Task: estimate the r2SCAN + Landauer transport result for Mn at a (11-22)[1-100] STGB in hcp Ru (on Ru sites, solute coverage 1.06 atoms/nm²) (remark: this method missed its lab check on pure metals' clean boundaries; the functionals differ widely on the added resistance; what a magnetic solute adds depends strongly on the functional; may not be converged).
Answer: RA_↑ 0.870 fΩ m² and RA_↓ 0.934 fΩ m²

Task: estimate the PBEsol + Landauer transport result for Co at the fcc Cu Σ13(431)[-111] STGB (on Cu sites, solute coverage 3.07 atoms/nm²) (remark: the same calculation in r2SCAN missed its lab check on pure metals' clean boundaries; the functionals differ widely on the added resistance; what a magnetic solute adds depends strongly on the functional; may not be converged).
Answer: RA_↑ 0.353 fΩ m² and RA_↓ 1.80 fΩ m²

Task: estimate the LDA + Landauer transport result for the Σ17 (410)[001] symmetric tilt grain boundary in CsCl-type RuAl (remark: the same calculation in r2SCAN missed its lab check on pure metals' clean boundaries; a lower structure may exist; its magnetic state is unsure).
Answer: RA_↑ 1.99 fΩ m² and RA_↓ 2.02 fΩ m²